Simulation summary

According to DFT (r2SCAN), cubic Zn6Si5O16 (space group I-43m, no. 217) has a ρ of 3.72 g/cm3 and a cohesive energy Ec of 5.21 eV per atom.

According to DFT (r2SCAN), Si3AsH6 (space group P-3) has a ρ of 1.11 g/cm3, an energy relative to competing phases of 35 meV per atom and a cohesive energy Ec of 3.08 eV per atom.